Relaxed structures from a DFT study of interstitial O near the interface of amorphous HfO2 on amorphous In2O3

They can include metastable forms and reference structures, such as a clean host or a free molecule. Learned potentials proposed many of the starting structures, and made any amorphous part.

A periodic cell (Hf80In104O317, charge +2), relaxed in HSE06:
501
Lattice="11 11 0 -11 11 0 0 0 26.2338" pbc="T T T"
O -3.22 3.676 -0.002
O -0.135 9.504 0.006
O -3.226 14.688 0.012
O -0.134 20.501 0.001
Hf 7.725 8.107 0.246
Hf -5.245 5.383 0.319
O -1.45 7.182 0.303
Hf -3.272 8.112 0.252
O -5.23 9.413 0.35
O 5.772 9.403 0.341
Hf -5.235 16.377 0.328
O -1.452 18.173 0.29
O -0.021 4.547 0.408
O 4.015 6.305 0.447
O -0.023 15.541 0.406
In 1.855 16.598 0.449
O 4.006 17.306 0.438
In 1.863 5.599 0.456
O -9.984 11.85 0.576
O 1.007 11.851 0.582
In -1.216 11.224 0.678
In 9.788 11.222 0.666
O -3.308 11.906 0.768
O 7.696 11.893 0.752
O 2.696 3.631 0.977
O 2.693 14.631 0.975
O -8.294 9.721 1.088
O 2.707 9.719 1.087
In -6.925 8.206 1.183
In 4.078 8.204 1.198
In 0.732 2.885 1.406
In 5.703 11.294 1.436
In 0.726 13.883 1.41
In -5.296 11.297 1.456
O 6.695 6.947 1.556
O -4.314 6.956 1.551
O -7.222 12.272 1.637
O 3.774 12.268 1.62
O -2.358 9.405 1.659
O 8.653 9.393 1.651
In -0.152 8.283 1.835
In -0.164 19.281 1.833
O -1.122 1.967 1.946
O 1.676 7.185 1.948
O 1.662 18.184 1.94
O -1.132 12.97 1.967
In 7.905 13.854 2.048
In -3.104 13.857 2.071
O -5.361 15.527 2.127
O 5.637 15.534 2.116
In -8.897 11.168 2.455
In 2.104 11.168 2.455
O -4.879 12.955 2.696
O 6.118 12.963 2.662
In -6.754 14.046 2.72
In 4.239 14.049 2.694
O 0.996 4.717 2.882
O 0.987 15.714 2.88
O 0.296 10.073 3.038
O 0.294 21.077 3.038
O -2.765 4.67 3.163
O -6.654 7.459 3.21
O 4.357 7.465 3.228
O -2.774 15.666 3.183
O 1.319 1.939 3.3
O 1.317 12.938 3.301
In -4.61 6.038 3.407
In -3.44 9.338 3.372
In 7.561 9.328 3.359
O -5.341 10.228 3.38
O 5.664 10.224 3.35
In -4.615 17.032 3.422
In -0.836 5.341 3.555
In -0.845 16.331 3.564
In 2.432 6.388 3.68
O -0.865 7.424 3.653
In 2.418 17.388 3.67
O -0.867 18.418 3.654
In -0.728 1.516 4.005
In -0.731 12.525 4.02
O 3.527 4.52 4.13
O 8.253 13.034 4.116
O 3.523 15.528 4.112
O -2.753 13.043 4.163
O -3.759 7.641 4.39
O 7.237 7.641 4.388
O -8.233 10.579 4.529
O 2.763 10.577 4.52
In 1.631 3.595 4.606
In 6.377 12.018 4.632
In 1.635 14.593 4.602
In -6.737 9.015 4.65
In 4.278 9.029 4.673
In -4.619 12.023 4.683
O -6.605 13.066 4.702
O 4.381 13.07 4.665
O -0.545 3.485 4.891
O -0.535 14.488 4.901
In 0.863 9.583 4.998
O -3.053 10.491 5.033
O 7.961 10.496 5.005
In 0.86 20.588 4.999
O 2.321 8.015 5.123
O 2.314 19.015 5.115
In -2.837 3.784 5.29
O -4.646 5.138 5.349
In -2.848 14.784 5.337
O -4.649 16.133 5.373
O 1.338 5.596 5.493
In -1.992 7.583 5.521
O 1.347 16.596 5.49
In -1.994 18.58 5.517
O -0.227 0.466 5.7
O -1.761 5.569 5.663
O -0.231 11.462 5.704
O -1.757 16.565 5.671
In 4.8 14.779 5.826
In -6.193 14.761 5.873
In 3.291 11.91 6.141
In -7.712 11.905 6.159
O 6.729 13.557 6.236
O 5.262 10.932 6.28
O -4.277 13.558 6.316
O 1.91 2.563 6.378
O -0.553 8.868 6.43
O -5.728 10.972 6.367
O 1.906 13.567 6.382
O -0.557 19.872 6.431
O -6.281 8.074 6.483
O 4.708 8.067 6.506
In -1.925 10.515 6.726
In 9.069 10.52 6.709
In -0.172 4.856 6.81
In 2.656 6.729 6.835
In -0.158 15.855 6.807
In 2.656 17.737 6.831
In 6.038 6.445 7.094
In -4.953 6.45 7.061
O -3.331 7.996 7.108
O 7.675 7.975 7.097
O 4.199 5.312 7.181
O 4.204 16.326 7.168
In 0.426 1.653 7.516
In 0.422 12.649 7.515
O 4.267 13.429 7.487
O -8.983 10.928 7.645
O 2.016 10.926 7.632
O -6.755 13.393 7.56
O -1.1 3.169 7.682
O -1.1 14.175 7.684
In -5.212 9.459 7.763
In 5.757 9.477 7.775
In 6.099 12.469 7.892
In -4.921 12.443 7.979
O 1.551 5.002 8.081
O 1.563 16.013 8.079
O -3.445 10.824 8.283
O 7.544 10.831 8.255
O 1.686 7.692 8.375
O -0.698 11.114 8.375
O 10.291 11.124 8.366
O -1.089 17.053 8.449
O 1.673 18.702 8.364
O -1.103 6.043 8.455
In 0.586 9.395 8.519
In 2.993 14.654 8.546
In 0.558 20.396 8.516
In 2.989 3.663 8.588
O -3.738 5.289 8.566
O -3.747 16.25 8.611
In -2.732 7.303 9.001
O -5.038 7.776 8.964
O 5.981 7.774 8.954
In -2.719 18.303 8.986
O 4.827 11.03 9.083
O -6.161 10.864 9.234
O 1.578 13.175 9.346
O 1.574 2.175 9.358
In -1.903 4.087 9.379
In -1.899 15.127 9.366
In 0.713 6.203 9.521
In 0.732 17.207 9.526
O -1.261 8.833 9.588
In -8.231 11.381 9.633
In 2.776 11.393 9.622
O -1.299 19.853 9.598
O 6.541 13.391 9.69
O -4.581 13.289 9.822
In -2.061 11.016 9.968
In 8.928 11.042 9.954
O 4.098 4.462 10.078
In -4.887 15.336 10.13
O 4.109 15.343 10.086
In 6.12 15.421 10.078
O -9.504 9.935 10.402
O 1.545 9.924 10.411
O -0.24 4.6 10.537
O -0.233 15.598 10.524
O -1.485 1.96 10.614
O -1.466 12.92 10.626
In -5.549 7.739 10.912
In 5.602 7.661 10.941
In 5.508 12.012 10.925
In 0.49 2.724 11.129
O -3.144 7.467 11.099
In -5.555 11.814 11.075
In 0.491 13.723 11.122
O -3.123 18.369 11.104
O -3.041 4.344 11.222
O -3.021 15.279 11.221
O 3.453 18.212 11.238
O 5.851 9.739 11.313
O 0.651 7.081 11.374
O 3.597 7.295 11.353
O -7.49 12.28 11.401
O 3.557 12.275 11.38
O 0.585 18.084 11.37
In -1.202 8.224 11.638
O -5.219 5.843 11.69
In -1.245 19.227 11.654
O -5.176 16.766 11.755
O 1.968 4.185 11.94
In 2.078 8.576 11.899
O -5.634 9.579 11.865
O 9.024 10.228 11.943
O 1.959 15.165 11.932
In 2.036 19.569 11.865
In 3.739 5.29 12.018
O -1.943 10.203 11.951
In 3.728 16.259 11.988
O -3.948 11.941 12.239
O 7.017 12.071 12.239
In -2.607 2.649 12.396
O 5.005 9.852 12.439
In -2.61 13.575 12.373
In -3.298 5.941 12.631
In 0.262 5.347 12.682
In 0.264 16.343 12.682
In -3.251 16.825 12.685
O 0.921 1.456 12.804
O 0.942 12.456 12.8
O -0.735 3.577 12.997
O -0.74 14.575 12.987
In -8.072 13.385 13.141
In 2.95 13.358 13.132
O 4.572 14.627 13.143
O -1.43 6.759 13.202
O 0.203 8.988 13.171
O -5.197 9.093 13.18
O -6.44 14.633 13.159
O -1.436 17.754 13.231
O 0.187 19.991 13.162
In -0.473 10.926 13.328
In 10.504 10.925 13.335
O 5.697 9.137 13.446
In 7.447 10.429 13.42
In -3.526 10.338 13.469
O -7.931 9.038 13.577
O 3.001 8.958 13.694
O -1.783 12.434 14.001
O 9.2 12.438 14.002
O -3.785 14.408 14.062
O 7.214 14.413 14.101
O 4.031 6.038 14.243
O 4.033 17.059 14.179
O 1.623 3.733 14.444
O 1.634 14.746 14.437
O -4.135 5.972 14.507
O 0.864 6.326 14.475
O 0.869 17.341 14.465
O -7.366 12.014 14.616
O 3.626 11.994 14.631
O -4.118 16.952 14.55
Hf 0.082 2.552 14.693
Hf 0.094 13.564 14.682
Hf -6.611 8.086 14.815
O -2.129 9.302 14.802
O 8.844 9.312 14.769
Hf -5.541 15.328 14.805
Hf 5.468 15.336 14.788
Hf -0.489 7.814 14.897
Hf 4.356 8.047 14.931
In -8.775 10.445 14.854
In 2.212 10.433 14.912
Hf -0.493 18.823 14.905
O 0.467 0.469 15.177
O -4.077 11.397 15.208
O 6.913 11.401 15.206
O 0.465 11.479 15.183
Hf 2.411 5.402 15.512
Hf 2.433 16.427 15.485
O -4.84 8.369 15.649
Hf -3.065 13.262 15.605
Hf 7.928 13.258 15.627
O -1.351 3.611 15.675
O 1.051 8.756 15.733
O -1.349 14.619 15.656
O 1.087 19.764 15.687
O 6.116 8.317 15.786
O 3.645 3.87 15.988
O 3.66 14.891 15.969
O -7.181 9.741 16.093
O -1.69 6.522 16.166
O 3.792 9.731 16.163
Hf -6.086 11.65 16.196
Hf 4.912 11.651 16.21
O -5.087 13.638 16.235
O -1.668 17.524 16.187
O 5.907 13.636 16.253
O 3.266 18.196 16.301
Hf -3.775 6.881 16.366
O 3.213 7.159 16.381
Hf -3.772 17.851 16.407
O -5.244 5.438 16.644
Hf -2.815 10.182 16.618
Hf 8.184 10.164 16.599
O -1.869 11.972 16.638
O 9.132 11.954 16.635
O 0.857 2.384 16.677
O 0.855 13.406 16.674
O -5.259 16.418 16.674
O -0.856 9.762 17.235
O -0.849 20.733 17.197
Hf -1.607 4.743 17.293
O 1.659 5.026 17.338
Hf -1.596 15.736 17.285
O 1.69 16.057 17.322
Hf 2.167 8.531 17.43
Hf 2.199 19.533 17.386
Hf 0.052 0.691 17.495
O -3 3.287 17.491
O -4.779 10.662 17.455
O 6.231 10.664 17.451
Hf 0.049 11.711 17.502
O -2.996 14.286 17.474
O -7.317 12.194 17.64
O 3.679 12.212 17.644
Hf 2.544 14.113 17.645
Hf 2.543 3.093 17.657
O -3.075 8.4 17.669
O 7.949 8.392 17.685
O -9.367 10.44 17.826
O 1.623 10.453 17.839
Hf -4.782 15.045 17.991
Hf 6.213 15.064 17.977
O 0.584 7.473 18.149
O 0.618 18.485 18.127
O -3.329 5.68 18.201
O -3.321 16.663 18.215
O -6.609 14.461 18.563
O 4.387 14.487 18.552
O -0.43 4.44 18.81
O -0.411 15.444 18.796
Hf -1.055 8.637 18.904
O -2.633 10.425 18.907
O 8.38 10.421 18.896
Hf -1.046 19.627 18.886
O 1.49 1.633 19.013
O 1.485 12.647 19.01
O -0.939 1.54 19.109
Hf 6.52 9.689 19.146
O -0.946 12.548 19.116
O -7.826 9.033 19.171
O 3.147 9.041 19.204
Hf -4.49 9.694 19.153
O -5.161 7.837 19.33
O 5.837 7.836 19.331
Hf 1.166 5.804 19.367
Hf -8.076 11.146 19.385
Hf 2.921 11.158 19.388
Hf 1.179 16.813 19.352
O 3.089 6.288 19.533
O 3.107 17.279 19.535
O 2.107 3.882 19.618
O 2.108 14.89 19.609
O -2.009 7.233 19.947
O -6.049 10.738 19.936
O 4.954 10.74 19.922
O -2.001 18.228 19.945
O -4.861 15.475 20.067
O 6.142 15.478 20.057
Hf 0.22 2.911 20.152
Hf -3.865 6.403 20.212
Hf 0.221 13.919 20.154
Hf -3.865 17.403 20.217
O -0.511 9.936 20.302
O -0.502 20.931 20.283
Hf -7 7.664 20.475
Hf 3.996 7.661 20.48
Hf -2.103 11.614 20.497
Hf 8.9 11.609 20.487
Hf -6.909 14.653 20.526
Hf 4.092 14.662 20.517
O 0.438 7.443 20.617
O 0.445 18.441 20.6
O -3.814 12.809 20.658
O 7.19 12.807 20.654
O -7.335 12.697 20.815
O 3.668 12.704 20.804
O -3.869 10.242 21.125
O 7.134 10.24 21.114
O 0.276 4.905 21.178
O -9.062 10.731 21.224
O 1.933 10.741 21.227
O 0.276 15.907 21.17
O -2.579 5.138 21.296
O -2.579 16.135 21.295
O -1.431 2.482 21.394
O -1.433 13.486 21.401
O -5.536 6.67 21.456
O 5.461 6.668 21.458
Hf -5.385 11.778 21.581
Hf 5.615 11.779 21.567
Hf 0.842 9.091 21.746
Hf 0.842 20.087 21.737
Hf -1.114 17.53 21.846
Hf -1.118 6.534 21.856
Hf -3.562 14.508 21.874
Hf 7.438 14.507 21.868
O 1.079 2.456 22
O 3.183 4.705 21.963
O 2.764 8.079 22.012
O 1.082 13.462 21.999
O 3.182 15.705 21.959
O -3.22 18.577 22.045
O 2.765 19.079 22.005
O -3.217 7.58 22.052
O -5.638 13.868 22.162
O 5.364 13.871 22.153
O -1.706 11.12 22.435
O 9.301 11.113 22.423
O -0.996 19.51 22.644
O -0.996 8.513 22.655
O -6.748 10.923 22.767
O 4.252 10.93 22.76
Hf -8.528 12.068 22.818
Hf 2.468 12.07 22.818
Hf -2.967 9.544 22.924
Hf 8.033 9.542 22.915
Hf 1.317 4.433 22.995
Hf 1.316 15.435 22.991
O 0.711 6.473 23.134
O 0.713 17.477 23.123
O -4.571 4.818 23.182
O -4.573 15.818 23.183
Hf -0.783 1.776 23.322
Hf -0.788 12.781 23.332
Hf -4.612 6.843 23.358
Hf 6.386 6.843 23.358
O -2.803 2.812 23.567
O 6.131 8.867 23.648
O 6.769 11.345 23.57
O -4.236 11.35 23.582
O -2.807 13.817 23.578
Hf -6.582 15.394 23.617
Hf 4.419 15.394 23.61
O -4.867 8.867 23.658
O 1.147 9.039 23.827
O -10.185 11.593 23.844
O 0.811 11.598 23.845
O -8.01 13.817 23.808
O 2.993 13.818 23.806
O 1.149 20.039 23.821
O -1.677 6.241 23.93
O 4.479 6.453 23.868
O -1.676 17.241 23.921
O 4.48 17.452 23.866
O -0.229 3.638 24.006
Hf 2.58 7.309 23.976
O -0.23 14.645 24.005
Hf 2.581 18.311 23.971
O 2.486 5.206 24.499
O 2.484 16.208 24.494
Hf -5.995 10.305 24.579
Hf 5.001 10.301 24.568
Hf -0.536 7.865 24.699
Hf -0.537 18.864 24.69
O -2.422 8.99 24.814
O 8.576 8.985 24.806
O -7.862 11.452 24.872
O 3.133 11.451 24.868
O -7.513 8.901 24.967
O 3.487 8.902 24.963
O 9.342 12.15 25.067
O -1.662 12.159 25.081
Hf -3.606 12.77 25.135
Hf 7.398 12.76 25.12
In -1.585 4.692 25.316
O -4.107 6.586 25.336
In -1.59 15.701 25.319
O -4.108 17.581 25.335
Hf -9.276 10.163 25.524
Hf 1.724 10.162 25.528
O -5.974 14.821 25.469
O 5.022 14.823 25.465
O 1.253 7.305 25.585
O 5.469 12.079 25.639
O 1.25 18.302 25.576
O -5.532 12.082 25.655
In -7.431 13.239 25.888
In 3.567 13.24 25.88

A periodic cell (Hf80In104O317, charge +1, net moment 1 μB), relaxed in HSE06:
501
Lattice="11 11 0 -11 11 0 0 0 26.2338" pbc="T T T"
O -0.132 9.498 0.026
O -0.134 20.492 0.025
Hf 7.717 8.107 0.248
O -1.477 7.163 0.306
Hf -3.282 8.106 0.254
O -5.224 9.439 0.313
O 5.776 9.442 0.306
O -1.48 18.158 0.297
O -0.015 4.54 0.407
Hf -5.415 5.492 0.362
O -0.009 15.544 0.422
Hf -5.407 16.491 0.359
O 3.883 6.422 0.523
O 3.881 17.433 0.531
In 1.792 5.664 0.57
In -1.179 11.229 0.64
In 9.82 11.222 0.642
O -9.96 11.851 0.567
O 1.044 11.86 0.568
In 1.797 16.668 0.583
O -3.268 11.847 0.745
O 7.729 11.841 0.746
O 2.715 3.661 0.99
O 2.717 14.662 1
O -8.277 9.718 1.095
O 2.715 9.723 1.092
In 4.173 8.3 1.318
In 0.76 2.889 1.399
In -6.818 8.299 1.357
In -5.265 11.331 1.413
In 5.728 11.333 1.411
In 0.763 13.896 1.421
O -4.448 7.084 1.63
O 6.554 7.081 1.621
O -7.205 12.281 1.613
O 3.793 12.281 1.617
O -2.353 9.336 1.697
O 8.649 9.33 1.699
O -1.097 1.958 1.91
In -0.26 8.329 1.903
O -1.092 12.954 1.919
In -0.25 19.318 1.897
O 1.52 7.233 2.049
In -3.048 13.85 2.047
In 7.944 13.845 2.042
O -5.394 15.593 2.13
O 5.593 15.599 2.136
O 1.539 18.236 2.062
In -8.885 11.17 2.449
In 2.108 11.173 2.449
O -4.866 13.01 2.636
O 6.126 13.012 2.64
In -6.777 14.072 2.699
In 4.213 14.076 2.708
O 1.019 4.76 2.884
O 1.039 15.76 2.903
O -2.7 4.688 3.031
O -2.673 15.709 2.987
O 0.23 10.165 3.08
O 0.235 21.154 3.068
O 1.363 1.964 3.278
O -6.784 7.597 3.344
O 4.2 7.612 3.308
O -5.334 10.226 3.285
O 5.667 10.229 3.285
O 1.368 12.964 3.296
In -4.409 5.916 3.442
In -3.498 9.229 3.375
In 7.498 9.23 3.372
In -4.378 16.901 3.426
In -0.824 5.342 3.598
In -0.81 16.321 3.618
O -0.927 7.442 3.738
O -0.898 18.426 3.738
In 2.381 6.47 3.759
In 2.379 17.462 3.783
In -0.693 1.471 3.936
In -0.698 12.46 3.948
O -2.727 13.036 4.12
O 8.273 13.014 4.113
O 3.514 4.534 4.15
O 3.513 15.528 4.176
O -3.781 7.576 4.467
O 7.24 7.564 4.451
O -8.301 10.59 4.508
O 2.697 10.597 4.511
In 1.607 3.629 4.626
In -4.63 11.986 4.579
In 6.368 11.986 4.582
O -6.614 13.042 4.652
O 4.386 13.044 4.664
In 1.604 14.623 4.661
O -0.536 3.442 4.792
In -6.757 9.083 4.832
In 4.233 9.09 4.793
O -0.533 14.435 4.786
In 0.814 9.609 5.04
O 7.904 10.446 4.993
O -3.076 10.469 4.968
In 0.829 20.6 5.023
O 2.255 8.066 5.261
O 2.261 19.055 5.28
O -4.561 5.029 5.413
O -4.554 16.023 5.401
In -2.682 3.606 5.505
O 1.318 5.606 5.546
O -1.75 5.502 5.645
In -2.008 7.527 5.639
In -2.657 14.581 5.56
O 1.309 16.598 5.574
In -1.979 18.521 5.61
O -0.259 0.481 5.68
O -0.266 11.482 5.704
O -1.739 16.492 5.68
In -6.185 14.758 5.799
In 4.818 14.754 5.819
In -7.758 11.903 6.13
In 3.239 11.906 6.126
O -5.885 10.732 6.177
O 5.142 10.744 6.164
O -4.284 13.412 6.23
O 6.729 13.415 6.232
O 1.871 2.569 6.387
O 1.857 13.56 6.431
O 4.683 7.955 6.545
O -0.618 8.912 6.457
O -0.589 19.901 6.45
O -6.344 7.957 6.607
In 9.053 10.544 6.665
In -1.981 10.561 6.683
In 2.644 6.755 6.948
In -0.201 4.963 6.954
In -0.199 15.954 7.018
In 2.647 17.74 6.98
In -4.961 6.378 7.134
In 6.059 6.37 7.096
O 7.648 7.905 7.139
O 4.199 5.26 7.198
O -3.385 7.882 7.168
O 4.212 16.237 7.226
O -1.329 14.127 7.437
In 0.388 1.634 7.493
O -1.295 3.155 7.462
In 0.369 12.598 7.54
O -6.761 13.403 7.455
O 4.247 13.361 7.474
O -9.062 10.939 7.615
O 1.942 10.919 7.601
In 5.797 9.364 7.751
In -5.275 9.377 7.863
In -4.983 12.393 7.867
In 6.053 12.4 7.88
O 1.572 5.034 8.129
O -3.572 10.785 8.09
O 1.605 16.024 8.14
O 7.498 10.794 8.152
O -0.942 6.435 8.27
O 10.238 11.125 8.345
O -0.864 17.454 8.318
O -0.839 11.118 8.397
In 3.007 3.667 8.535
O 1.682 7.713 8.504
O -3.715 5.172 8.614
In 0.41 9.321 8.577
In 2.99 14.611 8.551
O -3.694 16.178 8.585
O 1.731 18.692 8.563
In 0.457 20.282 8.565
O 5.976 7.693 8.993
O 4.821 10.924 8.992
O -6.285 11 8.997
In -2.669 18.185 9.029
In -2.724 7.199 9.072
O -5.046 7.697 9.078
O 1.541 2.22 9.337
In -2.237 3.611 9.34
In -2.263 14.506 9.349
O 1.559 13.151 9.371
In 0.681 6.137 9.645
In 2.74 11.334 9.563
In -8.322 11.395 9.606
O -4.378 13.41 9.589
O 6.677 13.38 9.602
O -1.397 19.91 9.643
O -1.404 8.879 9.685
In 0.744 17.054 9.729
In 8.843 10.927 9.918
In -2.357 10.82 10.013
O -0.502 15.338 9.974
O -0.535 4.477 10.105
O 4.071 4.277 10.158
O 4.061 15.169 10.193
In 6.049 15.45 10.177
In -4.937 15.49 10.15
O -9.607 10.004 10.439
O 1.451 9.955 10.387
O -1.582 1.899 10.589
O -1.685 12.815 10.612
O -4.36 10.029 10.842
In 5.679 11.728 10.828
In -5.416 11.86 10.837
In 5.66 7.946 11.002
In 0.436 2.954 11.068
In -5.346 8.01 11.123
In 0.409 13.898 11.111
O -3.047 18.298 11.11
O -3.082 7.346 11.157
O -7.43 7.435 11.24
O 6.53 9.857 11.234
O -3.149 4.329 11.298
O 3.594 7.447 11.264
O 3.715 12.03 11.286
O -7.381 12.192 11.326
O -3.167 15.26 11.297
O 0.474 7.169 11.416
O 0.46 18.197 11.422
O 1.667 15.814 11.522
O 1.719 4.737 11.607
O -5.278 5.903 11.693
O 5.759 5.928 11.701
In -1.307 8.29 11.796
In -1.309 19.29 11.761
In 1.992 8.61 11.856
O 9.135 10.358 11.946
In 2.008 19.6 11.855
In 3.687 5.433 11.982
In 3.654 16.423 11.953
O -2.002 10.285 12.076
In -2.635 2.698 12.424
O 6.831 12.316 12.387
In -2.703 13.581 12.419
O -4.274 12.216 12.474
O 1.007 1.632 12.669
In -3.383 5.936 12.725
In -3.299 16.869 12.697
O 1.141 12.774 12.768
O -0.778 14.703 12.847
O -0.73 3.683 12.902
In 0.205 5.529 12.892
In 3.191 13.112 12.953
In 0.229 16.542 12.965
In -3.907 10.269 13.141
In -7.931 13.26 13.061
O -6.532 14.731 13.114
O 4.411 14.704 13.126
O -5.192 8.653 13.153
In 7.429 10.526 13.221
In 10.639 11.073 13.172
O 5.671 8.2 13.306
O 0.165 9.007 13.306
O 0.167 20.089 13.274
O -1.52 6.784 13.37
O -1.501 17.827 13.359
O -7.894 9.08 13.55
O 3.035 9.006 13.588
In -0.85 10.763 13.737
O 5.601 9.419 13.756
O 9.266 12.524 13.962
O -1.716 12.603 14.013
O -3.813 14.411 14.177
O 7.186 14.507 14.181
O 3.965 17.102 14.161
O 1.635 3.844 14.255
O 3.925 6.044 14.263
O 1.466 15.14 14.295
Hf 0.164 13.679 14.53
Hf 0.12 2.638 14.624
O -4.33 6.036 14.57
O -2.248 9.338 14.63
O 3.684 11.927 14.578
O -7.325 12.018 14.596
O -4.197 16.937 14.562
O 0.739 6.353 14.743
Hf -6.472 8.116 14.715
O 8.638 9.296 14.668
O 0.794 17.581 14.708
In -8.725 10.444 14.845
In 2.189 10.42 14.802
Hf -5.578 15.297 14.821
Hf 5.365 15.348 14.805
Hf 4.249 8.032 14.991
O 0.532 0.562 15.06
Hf -0.577 7.926 15.135
O -4.11 11.332 15.133
O 0.504 11.56 15.132
Hf -0.557 19.086 15.1
O 6.914 11.419 15.153
Hf 2.38 5.392 15.545
Hf 2.399 16.566 15.519
Hf -3.043 13.202 15.627
Hf 7.921 13.242 15.601
O -1.321 3.615 15.668
O 1.136 8.82 15.728
O -1.314 14.605 15.655
O 1.193 19.891 15.741
O -4.761 8.447 15.795
O 3.564 14.902 15.924
O 3.602 3.811 15.973
O 5.95 8.229 15.959
O -7.098 9.769 16.056
O -1.835 6.475 16.247
O 3.685 9.748 16.203
Hf -6.062 11.636 16.201
Hf 4.89 11.638 16.215
O -5.081 13.591 16.284
O 5.866 13.599 16.267
O -1.731 17.547 16.262
O 3.35 18.239 16.327
Hf -3.844 17.801 16.431
Hf -3.879 6.817 16.463
O 3.16 7.125 16.451
Hf -2.978 10.021 16.486
Hf 8.105 10.136 16.49
O 0.892 2.41 16.619
O -1.851 11.759 16.562
O 9.156 11.874 16.575
O 0.926 13.478 16.562
O -5.315 5.349 16.711
O -5.289 16.324 16.692
O -1.07 9.183 16.855
O -0.951 20.432 16.892
Hf -1.627 4.711 17.311
Hf -1.589 15.743 17.264
Hf 0.083 0.752 17.418
O 1.686 4.988 17.391
O 6.222 10.674 17.423
Hf 0.081 11.859 17.409
O 1.723 16.105 17.374
Hf 2.252 19.536 17.403
O -2.993 3.226 17.471
Hf 2.142 8.562 17.452
O -4.757 10.714 17.489
O -2.949 14.234 17.476
O -7.336 12.155 17.644
O 3.614 12.177 17.618
Hf 2.554 14.181 17.642
Hf 2.574 3.087 17.684
O 7.832 8.392 17.702
O -3.248 8.34 17.804
O -9.464 10.425 17.889
O 1.373 10.425 17.954
Hf -4.751 14.973 18.01
Hf 6.217 14.981 18.013
O 0.639 18.516 18.145
O 0.579 7.45 18.157
O -3.355 16.618 18.229
O -3.373 5.597 18.261
O -6.593 14.429 18.582
O 4.383 14.429 18.568
O -0.424 4.424 18.816
Hf -1.148 8.601 18.821
O -2.525 10.358 18.806
O 8.448 10.391 18.803
O -0.395 15.456 18.782
Hf -1.116 19.616 18.793
O 1.483 12.722 18.94
O 1.498 1.662 18.974
O -0.937 12.569 19.047
O -0.914 1.526 19.052
Hf -4.446 9.668 19.143
Hf 6.548 9.666 19.099
O -7.825 9.05 19.204
O 3.12 9.076 19.219
Hf 1.18 5.801 19.386
O -5.187 7.843 19.421
O 5.827 7.84 19.375
Hf -8.074 11.145 19.395
Hf 2.888 11.177 19.391
Hf 1.188 16.839 19.377
O 3.098 6.306 19.565
O 2.122 14.919 19.643
O 3.116 17.303 19.569
O 2.131 3.88 19.66
O -1.974 7.175 19.926
O -6.034 10.716 19.941
O 4.957 10.733 19.886
O -1.983 18.21 19.904
Hf 0.235 2.905 20.149
Hf 0.224 13.943 20.148
O 6.112 15.45 20.091
O -4.858 15.452 20.09
Hf -3.878 6.385 20.239
Hf -3.871 17.39 20.225
O -0.528 20.874 20.237
O -0.544 9.87 20.273
Hf -2.051 11.564 20.441
Hf 8.935 11.571 20.44
Hf -6.995 7.675 20.53
Hf 3.999 7.682 20.506
Hf -6.902 14.64 20.547
Hf 4.08 14.653 20.54
O -3.788 12.774 20.622
O 7.203 12.78 20.619
O 0.48 7.391 20.672
O 0.476 18.401 20.661
O -7.341 12.682 20.819
O 3.644 12.686 20.796
O -3.797 10.219 21.065
O 7.175 10.214 21.05
O 0.275 4.878 21.196
O -9.088 10.731 21.225
O 1.895 10.751 21.218
O 0.266 15.892 21.189
O -2.591 5.109 21.306
O -2.574 16.118 21.286
O -1.407 2.433 21.353
O -1.407 13.444 21.357
O -5.547 6.633 21.517
O 5.455 6.657 21.493
Hf 5.625 11.748 21.535
Hf -5.358 11.754 21.567
Hf 0.82 9.077 21.735
Hf 0.824 20.078 21.739
Hf -3.561 14.478 21.843
Hf -1.108 6.502 21.859
Hf 7.422 14.473 21.858
Hf -1.113 17.514 21.851
O 1.091 2.443 22.008
O 3.198 4.698 21.988
O -3.216 7.555 22.031
O 2.765 8.069 22.045
O 1.092 13.46 22
O 3.189 15.701 21.99
O -3.213 18.554 22.024
O 5.36 13.826 22.148
O 2.754 19.066 22.056
O -5.621 13.829 22.158
O -1.673 11.089 22.393
O 9.323 11.08 22.383
O -1.005 19.493 22.649
O -1.002 8.483 22.658
O -6.742 10.908 22.749
O 4.252 10.912 22.733
Hf -8.512 12.054 22.82
Hf 2.481 12.063 22.818
Hf -2.957 9.527 22.905
Hf 8.032 9.528 22.894
Hf 1.324 4.419 23.021
Hf 1.315 15.431 23.021
O -4.568 4.771 23.206
O 0.67 6.433 23.193
O -4.562 15.785 23.183
O 0.668 17.443 23.187
Hf -0.764 1.746 23.29
Hf -0.769 12.757 23.294
Hf -4.567 6.799 23.391
Hf 6.428 6.806 23.379
O -4.222 11.3 23.526
O 6.775 11.302 23.52
O -2.791 13.753 23.519
O 8.213 13.75 23.523
O -4.859 8.829 23.644
O 6.134 8.834 23.632
Hf -6.574 15.391 23.638
Hf 4.417 15.391 23.643
O 1.126 9.013 23.832
O -10.168 11.567 23.836
O 0.831 11.578 23.838
O -7.996 13.807 23.824
O 2.998 13.809 23.828
O 1.122 20.01 23.838
O -1.739 6.228 23.934
O -1.737 17.232 23.928
O -0.233 3.607 24.007
O 4.52 6.435 23.952
Hf 2.587 7.296 24.008
O -0.236 14.619 24.012
O 4.522 17.434 23.968
Hf 2.585 18.297 24.019
O 2.496 5.204 24.507
Hf 5.011 10.294 24.547
O 2.49 16.206 24.509
Hf -5.987 10.286 24.559
Hf -0.542 7.84 24.709
Hf -0.545 18.845 24.702
O -2.435 8.97 24.813
O 8.559 8.97 24.804
O -7.518 8.917 24.931
O 3.485 8.915 24.934
O -7.848 11.443 24.877
O 3.153 11.444 24.869
O -1.636 12.094 25.027
O 9.364 12.083 25.024
Hf -3.559 12.744 25.113
Hf 7.442 12.732 25.109
In -1.58 4.67 25.311
In -1.573 15.69 25.327
O -4.129 6.554 25.409
O -4.133 17.56 25.397
Hf -9.257 10.137 25.527
Hf 1.741 10.141 25.523
O -5.998 14.878 25.521
O 4.989 14.881 25.528
O 1.25 7.312 25.605
O -5.502 12.1 25.605
O 5.495 12.101 25.603
O 1.243 18.308 25.611
In -7.425 13.241 25.889
In 3.566 13.24 25.893
O -3.13 3.55 26.193
O -3.126 14.559 26.193
